DFT results

reaction Ru(Me-amd)* + O* → Ru* + CH3NC(CH3)(O)NCH3* on Ru(10-11), Me-amd: N,N'-dimethylacetamidinate by optB88-vdW//rev-vdW-DF2 (remark: the same calculation in rev-vdW-DF2 missed its lab check) -> activation barrier from the separately adsorbed reactants 2.23 eV
*CCHCHC(CH)CHC + *O → *CCHCHC(C)CHC + *OH on Rh(111) by RPBE//rev-vdW-DF2 -> activation barrier from the separately adsorbed reactants 1.28 eV